{"compound": "GdCuOSe(100) surface", "space_group": "#129", "system": "3.9 Å thick", "method": "HISS", "computed VBM–CBM gap [eV]": 2.2}
{"compound": "Ca2CdSbBi(100) surface", "space_group": "#36", "system": "7.0 Å thick", "method": "PBEsol", "computed VBM–CBM gap [eV]": 0.2}
{"compound": "RhNi3Se8", "space_group": "P-3m1", "system": "sheet, 2 layers", "method": "HSE06+D3(BJ)", "computed VBM–CBM gap [eV]": 0.0}
{"compound": "CoAlGe", "space_group": "#129", "method": "SOGGA", "computed VBM–CBM gap [eV]": 0.0}
{"compound": "NbCuTe2(010) surface", "space_group": "#11", "system": "7.5 Å thick", "method": "HSE06", "computed VBM–CBM gap [eV]": 0.9}
{"compound": "Mg4STe3", "space_group": "Cm", "method": "HSE06", "computed VBM–CBM gap [eV]": 2.6}
{"compound": "V6Ga2C(101) surface", "space_group": "#139", "system": "4.4 Å thick", "method": "HSE06", "computed VBM–CBM gap [eV]": 0.0}
{"compound": "Cs2AgVS4", "space_group": "#70", "method": "HSE06", "computed VBM–CBM gap [eV]": 2.5}